Interstitial C in monoclinic HfO2 [P21/c] (net spin 1 μB at charge +1 and 0 μB at charge 0) was studied in DFT-HSE06, where its charge-state transition level (+/0) referenced to the VBM equals 3.67 eV and its charge-state transition level (+/0) under the CBM equals 2.05 eV.